DFT results

Ta₂NbW₃Al₂ (#5) was studied in DFT-r2SCAN, where its average distance from Ta to its 14 nearest neighbors equals 2.951 Å and its average distance from Nb to its 14 nearest neighbors equals 2.953 Å.